Calculated properties

Formula  Symmetry  System  Method  Spectral width of the emission at room temperature (e⁻ capture, initial q = 0) [eV]
BaAgAs  P63/mmc  Ni on Ag's site  r2SCAN+rVV10 with HSE06 band edges  0.24